Calculated properties

Calculations on tetragonal P42/nmc HfO₂ with La substituting 3.12% of the cation sites and H substituting 1.56% of the anion sites (zero stress, one Hf₃₁LaO₆₃H special quasirandom structure (SQS)) with DFT (PBEsol) (remark: the same calculation in r2SCAN+rVV10 missed its lab check) yield a relative energy with respect to the ferroelectric Pca2_1 phase of 75.3 meV per formula unit.
Calculations on the second transition state in the aqueous cleavage of the Si-Si bond of SiF3-SiH3 (a cluster model of silicon) by water (helped by H3PO4) (3 further explicit waters, etchant at 1 mol/L, associative path; at this point: Si-Si breaks and 2 H transfers) with ωB97M-V/SMD//B3LYP-D4 yield a Wiberg bond index (WBI) for the Si-Si bond to the departing group of 0.21, an IAO charge on the central Si atom of 2.03 e and an IAO charge q(Si) of the leaving atom of -0.18 e.
Calculations on the aqueous cleavage of the Si-Si bond of SiH2(SiH3)-SiH3 (a cluster model of silicon) by HF2⁻ (2 further explicit waters, etchant at 1 mol/L, associative path) with r²SCAN-D4/SMD//B3LYP-D4 (remark: this method missed its lab check; in ωB97M-V/SMD it lies below a neighboring minimum, so is no barrier from that side) yield a ΔG(TS2, Si–Si cleavage) vs. separated reactants at 25 °C of 96.9 kJ mol⁻¹.
With optB88-vdW on rev-vdW-DF2 geometries, we obtain for an ordered monolayer of the phosphonic acid C6H2F5O3P (R-PO(OH)2 → RPO3H* + ½ H2, R = pentafluorophenyl) on uncoated RuAl(110) substrate (areal density 2.66 nm⁻², 1-molecule supercell) (remark: this kind of calculation missed its lab check; r2SCAN+rVV10's magnetism here may be an artefact; such changes were mostly too negative; noisy by about 0.05 eV) a work function change upon coating of 0.09 eV.
Calculations on a Zn atom (bonded to 3 O at 1.88 to 2.00 Å) in a-GaZnO (Ga:Zn = 5:1) (undefected host, quenched structure no. 6) with LAK on r²SCAN geometries (remark: such values missed their lab check; a learned potential made the glass) yield a ⁶⁷Zn quadrupolar coupling constant C_Q of 37.7 MHz.
With LC-ωPBE-D3(BJ)/SMD//B3LYP-D4, we obtain for HF-mediated Hf–O bond scission in the HfO₂ model cluster Hf(OH)₃-OHf(OH)₃ in water (no extra explicit waters, [etchant] = 1 mol/L, route where the incoming group first coordinates the metal) (remark: this method missed its lab check; the metal has fewer neighbors than in many solids, so may react far more easily than its film; the metal may hold too few waters; ωB97M-V's barriers on metals are below measured ones; forms with a further bridge, which can be much lower, were left out) a largest free energy barrier at 25 °C measured from the reactants or any preceding minimum of 64.1 kJ mol⁻¹ and a log10 of the per-bond transition state theory rate in s⁻¹ at 25 °C in 1 M etchant of 1.6.
Calculations on Zn_2 cluster adsorbed on bare tetragonal W₂N(001) adopting the β-Mo₂N structure (lowest-energy 3D or upright configuration) with DFT (PBEsol) (remark: the surface is metastable, as it has a lower form) yield a shortest Zn-Zn internuclear distance in the cluster of 2.49 Å, a shortest distance to a surface W atom of 2.66 Å, a total Bader charge of the cluster of -0.10 e, a Hirshfeld net spin population N↑ − N↓ of the cluster of 0.0 μB and a cluster–support adhesion energy, E_adh (gas-phase cluster fixed in the adsorbed geometry as reference, positive for binding) of 2.47 eV.
Calculations on the product complex of the gas-phase ligand exchange Sc(N(CH3)2)3 + AlCl3 → Sc(N(CH3)2)2Cl + Al(N(CH3)2)Cl2 (S = 0) with ωB97X-D3(BJ) yield a separation of the aluminum and nitrogen atoms between which the reaction forms a bond of 1.91 Å and an aluminum-nitrogen bond order from Mayer analysis for the bond that the reaction forms of 0.71.
With DFT (r2SCAN), we obtain for tin-doped ZrO₂ in the polar Pca2_1 phase, Sn on 6.25% of cation sites (ε = 0% (biaxial), (111) film, Zr₃₀Sn₂O₆₄ SQS supercell, uniform P reversal along the tetragonal-mediated path) (remark: the same calculation in r2SCAN+rVV10 missed its lab check; real films switch at far lower fields) an intrinsic Ec from the steepest slope of the path (forward) of 10.2 MV/cm and an intrinsic coercive field for backward switching, from the steepest slope of the energy path of 9.8 MV/cm.
Calculations on a C atom (bonded to 2 O and C, and to O of the surface) of intact adsorbed CF3COOH on hydroxylated m-ZrO₂(1̄11) at a bridging OH coverage of 4.5 nm⁻² (at a coverage of 0.75/nm²) with PBEsol ΔSCF on r²SCAN+rVV10 geometries (remark: its lab check passed, but had no case like this; at best metastable, as a reacted form is lower; a bond of the surface opens) yield a C 1s core ionization energy (relative to the vacuum level of the surface with no adsorbate, calibrated using one experimental peak) of 294.03 eV.
Calculations on Pd(Al) in ordered Ga₀.₂₅Al₀.₇₅P (No. 215) (chemically ordered alloy) with hybrid DFT (HSE06) (remark: less sure for a partly filled d or f shell) yield a donor level (+1/0) above Ev of 0.46 eV, a donor level (+1/0) below Ec of 1.84 eV, an acceptor level (0/-1) above Ev of 1.06 eV, an acceptor level (0/-1) below Ec of 1.24 eV, a double acceptor level (-1/-2) above Ev of 1.84 eV and a double acceptor level (-1/-2) below Ec of 0.46 eV.
With RPBE on rescaled r²SCAN geometries, we obtain for an unsupported nanowire of diameter 1.22 nm with its axis along [0001], made of Cu₂Al₃ (No. 164) (40 atoms per unit cell, composition Al₂₄Cu₁₆, T = 300 K, transport along the wire axis) (remark: not checked against measurements) a G_ball (ΔEF = -0.2 eV) of 6.26 G₀, a G_ball (ΔEF = -0.1 eV) of 7.02 G₀, a G_ball (ΔEF = +0.1 eV) of 5.66 G₀ and a G_ball (ΔEF = +0.2 eV) of 6.23 G₀.
With transition-state theory on HSE06-D3(BJ)//r²SCAN+rVV10 with a ωB97M-V cluster correction, we obtain for the reaction (O)2Ta(NMe2)3* + H2O → (O)2Ta(NMe2)2(OH)* + HNMe2 (co-reactant's ligand exchange; following O-H* + Ta(NMe2)5 → O-Ta(NMe2)4* + HNMe2 and then O-H* + O-Ta(NMe2)4* → (O)2Ta(NMe2)3* + HNMe2; the grafted Ta is bonded to two O of the surface) on non-crystalline SiO₂ bearing 4.1 surface OH groups per nm² (computational cell spanning 1.45 nm^2) (remark: r2SCAN+rVV10 missed its lab check on barriers; a higher saddle may lie on the way; one patch of a glass that a learned potential made) a log10 of the rate constant (s⁻¹) for reaction from the adsorbed state at 300 °C of 7.8 and a log10 of the rate constant (s⁻¹) for reaction from the adsorbed state at 400 °C of 8.4.
With r²SCAN+rVV10, we obtain for a perovskite superlattice with SrTiO₃ and SrZrO₃ layered parallel to the (110) plane (stress-free P21 phase, 1 cation planes alternating with 3, pseudocubic frame with a ≤ b) (remark: not checked against measurements) an a of 4.046 Å, a unit cell parameter b of 4.047 Å, a c of 4.083 Å, a volume per f.u. of 66.85 Å³, a ⟨B–X–B⟩ angle (B = octahedral cation, X = bridging anion) of 158.4 ° and a maximum deviation of the cell angles from 90° of 0.2 °.
Calculations on migration of the O interstitial in MoN (No. 62) (resting state O_N plus kicked-out N, rate-limiting saddle of three-dimensional migration, CN = 1 N, off-lattice host N) with DFT (r2SCAN) yield a lowest of the three local vibrational mode energies of O (host atoms fixed) of 52 meV, an O LVM energy (middle of 3 modes, fixed host) of 57 meV and a highest of the three localised-mode energies of oxygen (frozen host) of 102 meV.
With r²SCAN on HSE06 geometries, we obtain for Tc on Hf's site in baddeleyite-type HfO2 (charge +1, spin 1, about C1 symmetry, nucleus: O with 1 Tc at 2.08 Å and 3 Hf at 2.19 to 2.29 Å, 2.08 Å from the atom with the most spin) a ¹⁷O quadrupolar coupling constant CQ of -3.75 MHz and a spin-up minus spin-down electron count in the atom's Voronoi cell of 0.054 electrons.